{"formula": "bixbyite In2O3", "sg": "Ia-3", "case": "Mo on In's site next to Si on In's site, charge +2, spin 1, on the In site with 6 O at a mean 2.19 Å and the In site with 6 O at a mean 2.19 Å, about C1 symmetry", "xc": "DD-PBE0 on HSE06 geometries", "net spin on all the In atoms [electrons]": 0.06, "net spin on all the Mo atoms [electrons]": 1.60, "net spin on all the O atoms [electrons]": 0.34, "net spin on all the Si atoms [electrons]": 0.00}